DFT results

Calculations on the reaction Si-O + H2O → Si-OH + H-O of one molecule with one Si-O bond in Si2N2O (amorphous) (local geometry of one 1.67 Å bond selected for low product-state energy: target Si linked to 2 O and 2 N, outgoing O to 2 Si with a bridging angle of 89°) with r²SCAN+rVV10 (remark: barely checked against measurements; a learned potential made the glass; probably about 0.2 eV too low, to judge by coupled cluster on molecules; the highest of 2 saddles) yield a transition-state energy relative to the gas-phase molecule and pristine glass of 1.32 eV and a transition-state energy above the molecule's lowest state beside the bond of 1.30 eV. With harmonic transition-state theory on r²SCAN+rVV10//rev-vdW-DF2, we obtain for the decomposition of surface-bound CH3CH2CH2C to surface-bound CH3CH2CHC and hydrogen adatom on Ru(0001) (remark: the same calculation in rev-vdW-DF2 missed its lab check on barriers) a log10 k_fwd (s⁻¹) at 200 °C of 11.0, a log10 k_fwd (s⁻¹) at 300 °C of 11.4, a log10 k_fwd (s⁻¹) at 400 °C of 11.6 and a log10 of the site-normalized backward rate constant in s⁻¹ at unit coverages, 300 °C of 7.5.